DFT results

- SrPt5 (P6/mmm), r2SCAN structure: r2SCAN + Boltzmann transport with a constant mean free path (remark: not checked against measurements) transverse orbital magnetoresistance Δρ/ρ (averaged over three axes, with field times mean free path at 100 T nm) 2.5 %, transverse orbital magnetoresistance Δρ/ρ (averaged over three axes, with field times mean free path at 1000 T nm) 51 %, longitudinal orbital magnetoresistance Δρ/ρ (averaged over three axes, with field times mean free path at 100 T nm) 0.99 %, longitudinal orbital magnetoresistance Δρ/ρ (averaged over three axes, with field times mean free path at 1000 T nm) 12 %
- diamond-cubic germanium (Fd-3m), O_i-O_i associate, at the measured lattice, charge 0, atom: O with 2 Ge at 1.79 to 1.81 Å, part of the defect: PBEsol ΔSCF on r2SCAN geometries (remark: such values missed their lab check; one k-point can split like atoms by about 0.3 eV) core-level O 1s binding-energy shift (relative to interstitial O at charge 0) 0.20 eV
- polar Pca2₁ Hf0.5Zr0.5O2 containing Sm on 6.25% of cation sites together with compensating O-site vacancies on 1.56% of O sites, stress-free, one quasi-random Hf15Zr15Sm2O63 cell: r2SCAN+rVV10 effective coordination number of O 3.4, mean bond length of O 2.141 Å
- hexagonal gallium nitride, v_Ga-Mg_Ga associate, charge -1, spin 3/2, about C1 symmetry, nucleus: Ga with 4 N at 1.93 to 1.95 Å, 5.15 Å from the atom with the most spin: r2SCAN on HSE06 geometries (remark: the sign means little, as η is near 1) quadrupole coupling eQVzz/h of ⁶⁹Ga -8.34 MHz
- gas-phase dissociative ionization e⁻ + AlF3(OMe2) → AlF2(OMe2) + F⁺ + 2 e⁻: B2GP-PLYP-D3(BJ)//ωB97X-D3(BJ) (remark: not checked against measurements) thermochemical threshold energy at 0 K 24.47 eV
- elementary step *CO → *C + *O on Rh(111) in the presence of 9.9 preadsorbed CO per nm², 1.01 nm² cell: harmonic transition-state theory on RPBE//rev-vdW-DF2 log10 of the forward rate constant in s⁻¹ (200 °C) -26.5, log10 of the forward rate constant in s⁻¹ (300 °C) -19.7, log10 of the forward rate constant in s⁻¹ (400 °C) -14.9, log10 of the backward rate constant in s⁻¹ (300 °C, per site at unit coverages) -2.8, log10 of the reaction probability per collision from the gas (300 °C, if the layer doesn't block it) -30.3
- wurtzite polymorph of ZnO missing 2.08% of its lattice oxygen with the resulting vacancies uncompensated, stress-free, Zn48O47 cell, lowest unconstrained path found for polarization reversal in 48 formula units: r2SCAN+rVV10 (remark: not checked against measurements) switching barrier 63.9 meV per formula unit
- gaseous BF(OH)2, name: fluorodihydroxyborane: ωB97M-V without VV10//ωB97X-D3(BJ) (remark: not checked against measurements) mean static electronic polarizability 3.57 Å³
- clean Au(111) single-crystal surface, ordered monolayer of the alkyne C20H38 (R-C≡CH → RCC* + ½ H2, R = octadecyl), 5.49 molecules per nm², 2 per cell: r2SCAN+rVV10 on rev-vdW-DF2 geometries (remark: this kind of calculation missed its lab check; such changes were mostly too negative; without the herringbone reconstruction) change in work function on coating -2.18 eV
- amorphous 10:1:1 indium-gallium-zinc oxide, O atom (bonded to 4 In; 2.63 Å from the defect) at interstitial H (charge -1; as H on metal; nearest metals In at 1.9 Å, In at 2.2 Å, In at 2.6 Å, In at 3.2 Å and In at 3.3 Å): HSE06 on r2SCAN geometries (remark: such values missed their lab check; a learned potential made the glass; usually not the lowest form at this charge) quadrupole coupling C_Q of ¹⁷O -3.04 MHz
- α-quartz silica, H_i-v_O associate, charge 0, spin 1/2, about C1 symmetry, nucleus: O with 2 Si at 1.61 to 1.62 Å, 3.36 Å from the atom with the most spin: r2SCAN on HSE06 geometries (remark: this charge is never the stable one; in a test radical the isotropic part was over 25% off the all-electron value) isotropic ¹⁷O hyperfine coupling a -13.7 MHz, axial ¹⁷O hyperfine coupling b (A∥ = a + 2b) -2.22 MHz
- c-boron nitride, C_i center, charge +1, 1 unpaired electron, no free-carrier scattering, 1e20 defects/cm³: PBEsol (partly with r2SCAN force constants) + T-matrix and Boltzmann transport (remark: the same calculation in r2SCAN missed its lab check on dopants that give free carriers; the defect's scattering is probably a little low; leaves out scattering by the defect's spin or reorientation; from a small supercell, whose images affect the defect strongly) lattice thermal conductivity at 200 K 670 W/(m K), lattice thermal conductivity at 400 K 309 W/(m K), lattice thermal conductivity at 600 K 252 W/(m K)
- an adlayer of atomic N on Si-terminated PtSi(011) (axes b < a < c), 1.58 nm² cell: rev-vdW-DF2 (remark: the surface itself rearranges; may be far too high, as forms that rebuild the surface were set aside) work function (0.6 per nm²) 5.26 eV, mean Bader charge per adsorbate (0.6 per nm²) -1.92 e
- rock-salt GaN co-doped with 25 at.% Ca and 25 at.% Hf (cation basis), stress-free, one quasi-random Ga24Ca12Hf12N48 cell: r2SCAN+rVV10 (remark: this method missed its lab check) energy relative to the wurtzite phase 123.6 meV per formula unit
- AlTi2C (P6_3/mmc), migration of the molybdenum interstitial: HSE06 on r2SCAN geometries (remark: not checked against measurements; a hybrid on so coarse a k-mesh is unreliable in a metal) migration barrier (within the (001) plane) 0.82 eV
- F-covered Ru(0001) (1.0 F atoms per nm² on the terrace), etch step *RuF + *F → RuF2(g) (the Ru is an adatom, and takes F from the terrace), 1.01 nm² cell: rev-vdW-DF2//r2SCAN+rVV10 (remark: not checked against measurements; a higher saddle may lie on the way) activation barrier 0.53 eV, reverse barrier (from the adsorbed products) 0.16 eV